Computed values

We ran HSE06 on r²SCAN+rVV10 geometries on polar orthorhombic (Pca21) HfO2 with La on 6.25% of the cation sites, Gd on 6.25% of the cation sites and compensating vacancies on 3.12% of the O sites (stress-free, one quasi-random Hf28La2Gd2O62 cell, uniform polarization reversal with oxygen crossing the cation planes, through Pbcm) (remark: not checked against measurements) and found that its switching barrier Eb is 186.6 meV per formula unit. When cation–anion codoped Pca2₁ ZrO₂ (Sc on 12.5% of cation sites, F on 6.25% of anion sites) (zero pressure, single Zr₂₈Sc₄O₆₀F₄ SQS realization, uniform (no nucleation or domain walls) switching via Pbcm with through-plane O displacement past the cations) is calculated with GGA-PBEsol (remark: not checked against measurements), the switching barrier Eb is 117.4 meV per formula unit, the relative energy of the reversed state (initial state = 0, dopants not redistributed) is -0.1 meV per formula unit and the spontaneous polarisation along c, taken as half the switched charge is 62.5 μC/cm². We ran HSE06 on r²SCAN+rVV10 geometries on Ce-alloyed polar Pca2₁ Hf₀.₅Zr₀.₅O₂ with Ce on 6.25% of cation sites ((111) thin film, +2% epitaxial strain, one Hf₁₅Zr₁₅Ce₂O₆₄ SQS supercell, lowest unconstrained path found for ferroelectric switching of 32 f.u.) (remark: not checked against measurements; the saddle is unconfirmed) and found that its switching barrier Eb is 34.1 meV per formula unit. We ran r²SCAN+rVV10 on Ti-alloyed polar Pca2₁ Hf₀.₅Zr₀.₅O₂ with Ti on 6.25% of cation sites ((001) thin film, -1% epitaxial strain, one Hf₁₅Zr₁₅Ti₂O₆₄ SQS supercell, lowest unconstrained path found for ferroelectric switching of 32 f.u.) (remark: not checked against measurements; the path passes a structure below both polar states) and found that its switching barrier Eb is 33.4 meV per formula unit. We ran r²SCAN+rVV10 on Y–Si co-doped polar o-phase HfO₂ (Pca2_1) with Y on 12.5% and Si on 6.25% of cation sites, compensated by vacancies on 3.12% of O sites (stress-free, single Hf₂₆Y₄Si₂O₆₂ special quasirandom structure, lowest-barrier path found without constraints for polarization reversal in 32 formula units) (remark: not checked against measurements; the polar phase is strongly distorted) and found that its switching barrier Eb is 112.3 meV per formula unit. When w-GaN:Lu with Lu at 8.33% of cation sites ((0001) thin film, +3% epitaxial strain, one Ga₄₄Lu₄N₄₈ SQS supercell, lowest unconstrained path found for ferroelectric switching of 48 f.u.) is calculated with HSE06 on r²SCAN+rVV10 geometries (remark: not checked against measurements), the switching barrier Eb is 85.9 meV per formula unit. When polar orthorhombic (Pca21) Hf0.5Zr0.5O2 with Be on 3.12% of the cation sites and compensating vacancies on 1.56% of the O sites (stress-free, one quasi-random Zr16Hf15BeO63 cell, uniform polarization reversal with the polar and spacer layers swapping roles) is calculated with r2SCAN meta-GGA (remark: not checked against measurements; another path to the same state is lower), the switching barrier Eb is 72.1 meV per formula unit. When vacancy-compensated La-doped Pca2₁ ZrO₂ (La on 6.25% of cation sites, vacancies on 1.56% of O sites) with the dopants filling adjacent cation planes normal to b in turn (polar–spacer layer exchange pathway, uniform ferroelectric switching in a Zr₃₀La₂O₆₃ supercell at zero stress) is calculated with r2SCAN meta-GGA (remark: not checked against measurements), the switching barrier Eb is 42.7 meV per formula unit, the relative energy of the reversed state (initial state = 0, dopants not redistributed) is 15.5 meV per formula unit and the spontaneous polarisation along c, taken as half the switched charge is 44.1 μC/cm². We ran r2SCAN meta-GGA on w-GaN:B with B at 4.17% of cation sites ((0001) thin film, -3% epitaxial strain, one Ga₄₆B₂N₄₈ SQS supercell, lowest unconstrained path found for ferroelectric switching of 48 f.u.) (remark: not checked against measurements) and found that its switching barrier Eb is 122.9 meV per formula unit. We ran r²SCAN+rVV10 on wurtzite AlN with Ca on 25% of the cation sites and Ta on 12.5% of the cation sites (stress-free, one quasi-random Al30Ca12Ta6N48 cell, uniform polarization reversal through the layered hexagonal structure) (remark: not checked against measurements) and found that its switching barrier Eb is 163.9 meV per formula unit, its relative energy of the reversed state (initial state = 0, dopants not redistributed) is 20.7 meV per formula unit and its spontaneous polarisation along c, taken as half the switched charge is 115.0 μC/cm². When wz-GaN:Ca,Ti with 4.17% Ca and 4.17% Ti as percentages of all cation sites (stress-free, single Ga₄₄Ca₂Ti₂N₄₈ special quasirandom structure, lowest-barrier path found without constraints for polarization reversal in 48 formula units) is calculated with HSE06 on r²SCAN+rVV10 geometries (remark: not checked against measurements), the switching barrier Eb is 98.3 meV per formula unit. We ran GGA-PBEsol on polar orthorhombic (Pca21) HfO2 with Gd on 3.12% of the cation sites, Sc on 3.12% of the cation sites and compensating vacancies on 1.56% of the O sites (stress-free, one quasi-random Hf30GdScO63 cell, uniform polarization reversal through the tetragonal structure) (remark: not checked against measurements) and found that its switching barrier Eb is 62.4 meV per formula unit, its relative energy of the reversed state (initial state = 0, dopants not redistributed) is 10.5 meV per formula unit and its spontaneous polarisation along c, taken as half the switched charge is 50.3 μC/cm². When w-Al₀.₆₇Sc₀.₃₃N:B with B at 8.33% of cation sites (ε = -1% (biaxial), (0001) film, Al₂₈Sc₁₆B₄N₄₈ SQS supercell, collective wurtzite-to-wurtzite inversion via the layered-hexagonal geometry) is calculated with HSE06 on r²SCAN+rVV10 geometries (remark: not checked against measurements), the switching barrier Eb is 247.8 meV per formula unit. We ran DFT-LDA on wurtzite Ga0.75Sc0.25N with Gd on 2.08% of the cation sites (stress-free, one quasi-random Ga35Sc12GdN48 cell, uniform polarization reversal through the layered hexagonal structure) (remark: not checked against measurements) and found that its switching barrier Eb is 243.9 meV per formula unit and its relative energy of the reversed state (initial state = 0, dopants not redistributed) is 4.9 meV per formula unit. When Gd–Sc co-doped polar o-phase ZrO₂ (Pca2_1) with Gd on 6.25% and Sc on 6.25% of cation sites, compensated by vacancies on 3.12% of O sites (stress-free, single Zr₂₈Gd₂Sc₂O₆₂ special quasirandom structure, lowest-barrier path found without constraints for polarization reversal in 32 formula units) is calculated with DFT-LDA (remark: not checked against measurements; a more distorted form of the stress-free polar phase is lower), the switching barrier Eb is 16.4 meV per formula unit. We ran DFT-LDA on polar orthorhombic (Pca21) ZrO2 with Ca on 3.12% of the cation sites and compensating vacancies on 1.56% of the O sites ((001) film at -2% biaxial strain, one quasi-random Zr31CaO63 cell, uniform polarization reversal through the tetragonal structure) (remark: not checked against measurements) and found that its switching barrier Eb is 27.2 meV per formula unit, its relative energy of the reversed state (initial state = 0, dopants not redistributed) is 16.8 meV per formula unit and its spontaneous polarisation along c, taken as half the switched charge is 55.2 μC/cm². We ran r2SCAN meta-GGA on w-AlN:Gd with Gd at 8.33% of cation sites ((0001) thin film, +1% epitaxial strain, one Al₄₄Gd₄N₄₈ SQS supercell, lowest unconstrained path found for ferroelectric switching of 48 f.u.) (remark: not checked against measurements) and found that its switching barrier Eb is 65.3 meV per formula unit. When polar orthorhombic (Pca21) Hf0.5Zr0.5O2 with La on 6.25% of the cation sites, Sc on 6.25% of the cation sites and compensating vacancies on 3.12% of the O sites (stress-free, one quasi-random Hf14Zr14La2Sc2O62 cell, lowest unconstrained path found for polarization reversal in 32 formula units) is calculated with GGA-PBEsol (remark: not checked against measurements; the polar phase is strongly distorted), the switching barrier Eb is 77.0 meV per formula unit. When polar orthorhombic (Pca21) HfO2 with Gd on 3.12% of the cation sites and Ta on 3.12% of the cation sites (stress-free, one quasi-random Hf30GdTaO64 cell, lowest unconstrained path found for polarization reversal in 32 formula units) is calculated with HSE06 on r²SCAN+rVV10 geometries (remark: not checked against measurements), the switching barrier Eb is 68.0 meV per formula unit. We ran HSE06 on r²SCAN+rVV10 geometries on wz-GaN:Sr,Sn with 25% Sr and 25% Sn as percentages of all cation sites (0 GPa, one Ga₂₄Sr₁₂Sn₁₂N₄₈ quasirandom supercell, spatially uniform +P to −P switching through P6_3/mmc) (remark: not checked against measurements; a structure has almost no gap, so the k-mesh may be too coarse; an electronic state is unsure) and found that its switching barrier Eb is 289.4 meV per formula unit. We ran HSE06 on r²SCAN+rVV10 geometries on cation–anion codoped Pca2₁ HfO₂ (Nb on 3.12% of cation sites, N on 1.56% of anion sites) (0 GPa, one Hf₃₁NbO₆₃N quasirandom supercell, spatially uniform +P to −P switching, tetragonal pathway) (remark: not checked against measurements) and found that its switching barrier Eb is 76.5 meV per formula unit. We ran r²SCAN+rVV10 on polar orthorhombic (Pca21) HfO2 with Ba on 3.12% of the cation sites and compensating vacancies on 1.56% of the O sites ((111) film at -1% biaxial strain, one quasi-random Hf31BaO63 cell, uniform polarization reversal with oxygen crossing the cation planes, through Pbcm) (remark: not checked against measurements) and found that its switching barrier Eb is 151.7 meV per formula unit, its relative energy of the reversed state (initial state = 0, dopants not redistributed) is -2.6 meV per formula unit, its spontaneous polarisation along c, taken as half the switched charge is 63.6 μC/cm² and its spontaneous polarisation normal to the film surface, Ps,⊥ is 37.4 μC/cm². We ran HSE06 on r²SCAN+rVV10 geometries on polar orthorhombic (Pca21) ZrO2 with Ba on 3.12% of the cation sites and compensating vacancies on 1.56% of the O sites ((111) film at +2% biaxial strain, one quasi-random Zr31BaO63 cell, uniform polarization reversal with the polar and spacer layers swapping roles) (remark: not checked against measurements) and found that its switching barrier Eb is 36.2 meV per formula unit. We ran DFT-LDA on wurtzite Al0.75Sc0.25N with Gd on 16.7% of the cation sites (stress-free, one quasi-random Al28Sc12Gd8N48 cell, uniform polarization reversal through the layered hexagonal structure) (remark: not checked against measurements) and found that its switching barrier Eb is 99.3 meV per formula unit and its relative energy of the reversed state (initial state = 0, dopants not redistributed) is -2.1 meV per formula unit. When cation–anion codoped Pca2₁ HfO₂ (Gd on 3.12% of cation sites, F on 1.56% of anion sites) (at zero stress, one Hf₃₁GdO₆₃F SQS realization, spatially uniform switching, roles of polar and spacer layers exchanged) is calculated with r2SCAN meta-GGA (remark: not checked against measurements; another path to the same state is lower), the switching barrier Eb is 68.3 meV per formula unit. When vacancy-compensated Gd-doped Pca2₁ Hf₀.₅Zr₀.₅O₂, Gd on 6.25% of cation sites and vacancies on 1.56% of O sites (stress-free, single Hf₁₅Zr₁₅Gd₂O₆₃ special quasirandom structure, lowest-barrier path found without constraints for polarization reversal in 32 formula units) is calculated with r²SCAN+rVV10 (remark: not checked against measurements), the switching barrier Eb is 42.0 meV per formula unit. We ran DFT-LDA on vacancy-compensated In-doped Pca2₁ HfO₂, In on 6.25% of cation sites and vacancies on 1.56% of O sites (stress-free, single Hf₃₀In₂O₆₃ special quasirandom structure, lowest-barrier path found without constraints for polarization reversal in 32 formula units) (remark: not checked against measurements) and found that its switching barrier Eb is 53.1 meV per formula unit. When Ge-alloyed polar Pca2₁ Hf₀.₅Zr₀.₅O₂ with Ge on 6.25% of cation sites ((111) thin film, in-plane biaxial strain +2%, one Hf₁₅Zr₁₅Ge₂O₆₄ quasirandom supercell, homogeneous ferroelectric switching along the polar/spacer layer-exchange path) is calculated with r²SCAN+rVV10 (remark: not checked against measurements; another path to the same state is lower), the switching barrier Eb is 33.7 meV per formula unit. When polar orthorhombic (Pca21) Hf0.5Zr0.5O2 with Gd on 6.25% of the cation sites and compensating vacancies on 1.56% of the O sites ((001) film at 0% biaxial strain, one quasi-random Hf15Zr15Gd2O63 cell, lowest unconstrained path found for polarization reversal in 32 formula units) is calculated with r²SCAN+rVV10 (remark: not checked against measurements; the path passes a structure below both polar states), the switching barrier Eb is 33.7 meV per formula unit. When w-Ga₀.₇₅Sc₀.₂₅N with 12.5% O on the anion sublattice and 4.17% compensating vacancies on the cation sublattice (0 GPa, one Ga₃₄Sc₁₂N₄₂O₆ quasirandom supercell, spatially uniform +P to −P switching through P6_3/mmc) is calculated with r²SCAN+rVV10 (remark: not checked against measurements), the switching barrier Eb is 235.8 meV per formula unit and the relative energy of the reversed state (initial state = 0, dopants not redistributed) is 7.5 meV per formula unit. When w-Al₀.₆₇Sc₀.₃₃N:La with La at 2.08% of cation sites (stress-free, single Al₃₁Sc₁₆LaN₄₈ special quasirandom structure, lowest-barrier path found without constraints for polarization reversal in 48 formula units) is calculated with GGA-PBEsol (remark: not checked against measurements), the switching barrier Eb is 69.4 meV per formula unit. When wz-GaN:Ca,Zr with 16.7% Ca and 16.7% Zr as percentages of all cation sites (stress-free, single Ga₃₂Ca₈Zr₈N₄₈ special quasirandom structure, lowest-barrier path found without constraints for polarization reversal in 48 formula units) is calculated with HSE06 on r²SCAN+rVV10 geometries (remark: not checked against measurements), the switching barrier Eb is 58.9 meV per formula unit.